First-principles data

Task: estimate the rigid-ion Morse (force field) result for Ca3 Ge1 O8 Sr3 (C2/m, No. 12) (-3% (001) biaxial strain).
Answer: cell volume per atom 14.7 A^3/atom